Simulation summary

Formula, System, Theory, Remark, Result
"AlMe2Cl adsorbed on Ge(111), with one H on each top Ge atom", "coverage 0.80 per nm², intact", r²SCAN+rVV10, -, shortest bond from adsorbate Al to surface H 1.95 Å; largest change in Al-Cl bond length on adsorption 0.027 Å; largest change in Al-C bond length on adsorption 0.010 Å
"AlMe2(OiPr) adsorbed on Si0.5Ge0.5(100)-(2×1), with one H on each dimer atom", "molecular adsorbate, areal density 0.82 nm⁻²", r²SCAN+rVV10, "one random arrangement of the alloy; at best metastable, as a reacted form is lower in r2SCAN+rVV10", shortest bond from adsorbate Al to surface H 2.04 Å; largest change in Al-C bond length on adsorption 0.012 Å; largest change in Al-O bond length on adsorption 0.011 Å
(CH3)2AlCl adsorbed on the Si(111) surface with each topmost Si bonded to a single H, "molecular adsorbate, areal density 0.87 nm⁻²", r²SCAN+rVV10, -, shortest bond from adsorbate Al to surface H 2.01 Å; largest change in Al-Cl bond length on adsorption 0.022 Å